When Ca2ZrSnO6 (space group #123) is calculated with SevenNet-l3i5 (machine-learned potential), the incompressibility is 153 GPa.
When LaZn3Si2 (space group #191) is calculated with PET-OMAD-S (machine-learned potential), the incompressibility is 79 GPa.
When Na2SrCdSb2 (space group #26) is calculated with PET-MAD-S 1.6 (machine-learned potential), the incompressibility is 30 GPa.
We ran PBE on HfMoN2 (space group #164) and found that its incompressibility is 285 GPa.
When RuPd2NiGe4 (space group #6) is calculated with MACE-MPA-0 (machine-learned potential), the incompressibility is 123 GPa.
When InCu7O4 (space group #12) is calculated with r2SCAN, the incompressibility is 91 GPa.
We ran PBE on Al3P2As (space group #119) and found that its incompressibility is 76 GPa.
We ran PBE on Cu3PSb (space group #25) and found that its incompressibility is 78 GPa.
When MgCd4O5 (space group #160) is calculated with SevenNet-l3i5+D3(BJ) (machine-learned potential), the incompressibility is 105 GPa.
We ran SevenNet-l3i5 (machine-learned potential) on La5YO9 (space group #156) and found that its incompressibility is 114 GPa.
When Mo6CoPt (space group Pm-3) is calculated with MACE-MPA-0 (machine-learned potential), the incompressibility is 274 GPa.
When CdHgTe2 (space group #156) is calculated with SevenNet-0 (machine-learned potential), the incompressibility is 34 GPa.